Simulation summary

According to r²SCAN, orthorhombic CrN (Imm2) has a crystal density of 5.12 g/cm3, a formation energy with respect to competing phases of 258 meV atom⁻¹, a cohesion energy of 4.74 eV atom⁻¹ and an electronic density of states at the Fermi level N(E$_{F}$) of 0.19 per eV per atom. Measurements on CrN (NaCl type, Fm-3m) find a cohesive energy of 5.14 eV per atom. Measurements on CrN (fcc, Fm-3m) find a density of 6.12 g/cm³.